* V4GeS8 (I-4m2), neutral S-site vacancy (4-fold site), 26-atom simulation cell, with respect to the elemental phases: SevenNet-0 (machine-learned potential) formation energy 1.50 eV
* Si6GeC5 (P31m), neutral interstitial H atom, 36-atom simulation cell, with respect to the elemental phases: DFT-PBE formation energy 2.12 eV
* ordered Ba0.5Sr0.5NbO3 (P4/mmm), neutral O-site vacancy (site 3 of 3), 30-atom simulation cell, with respect to the elemental phases: DFT-PBE (remark: doubtful: it includes the strain energy of another functional's geometry) formation energy 6.07 eV
* ordered Hf0.5Ti0.5O2 (P21), neutral antisite Ti on the Hf sublattice, 24-atom simulation cell, with respect to the elemental phases: DFT-PBEsol (remark: doubtful) formation energy 1.63 eV
* β-BeO, neutral Be-site vacancy, 32-atom cell, O-rich growth conditions: DFT-r2SCAN formation energy 3.37 eV
* orthorhombic SiSe2 (Ibam), neutral Se interstitial, under +1.5% of biaxial strain in the (100) plane, 36-atom cell, Se-rich: PBEsol+D3(BJ) (remark: doubtful: it includes the strain energy of another functional's geometry) formation energy 0.31 eV
* SrZn2P2 (P-3m1), neutral Sr-site vacancy, 30-atom simulation cell, with respect to the elemental phases: PET-OMat-S (machine-learned potential) formation energy 3.96 eV
* Rb3Cr2Cl9 (P63/mmc), neutral Cr self-interstitial, 28-atom simulation cell, with respect to the elemental phases: DFT-PBEsol formation energy 1.05 eV
* NaSr2LaTi4O12 (P-42m), neutral antisite Ti on the Sr sublattice (20-fold site), 40-atom simulation cell, with respect to the elemental phases: SevenNet-l3i5 (machine-learned potential) formation energy 2.99 eV
* HfZrCN (P4/mmm), neutral Zr vacancy, 32-atom cell, from the pure elements: PET-OMat-S (machine-learned potential) formation energy 5.59 eV
* MgSn2O4 (Imma), neutral antisite Sn on the Mg sublattice, 28-atom simulation cell, with respect to the elemental phases: DFT-PBEsol (remark: doubtful: it includes the strain energy of another functional's geometry) formation energy 3.78 eV
* Sb2STe2 (P1), neutral antisite Sb on the S sublattice (site 1 of 3), 30-atom simulation cell, with respect to the elemental phases: PBE+D3(BJ) (remark: doubtful) formation energy 0.65 eV
* Tl3Al3P3SbAs2 (P31m), neutral Tl-site vacancy (next to 3 P and 1 Sb), 36-atom simulation cell, with respect to the elemental phases: DFT-PBEsol formation energy 2.88 eV
* wurtzite GaN (P63mc), neutral Ga-on-N antisite, under +0.75% of biaxial strain in the (0001) plane, 36-atom cell, N-rich: PET-OMat-S (machine-learned potential) formation energy 7.42 eV
* GeSiCSn (R3m), neutral antisite Sn on the Si sublattice, 28-atom simulation cell, with respect to the elemental phases: PET-OMat-S (machine-learned potential) formation energy 1.25 eV
* NbWO4 (P-6m2), neutral O vacancy (next to 3 Nb), 24-atom cell, from the pure elements: PBE+D3(BJ) formation energy 4.51 eV